Q: What does hybrid DFT (HSE06) give for rhombohedral PbGe4STe4 in R3m?
A: The calculated smallest direct gap is 1.249 eV.

Q: What does DFT (PBEsol) give for chalcopyrite CuAlSe2?
A: The mean electron mass is 0.11 m_e.

Task: estimate the MACE-MPA-0 (machine-learned potential) result for orthorhombic ordered Mg0.875Zn0.125Se in Cmmm.
Answer: lowest optical phonon at the zone centre (negative if imaginary) 56.46 cm⁻¹

Q: What does DFT (PBE) give for hexagonal ordered Ti0.5Zr0.5N in P-6m2?
A: The volume is 10.9 Å³/atom.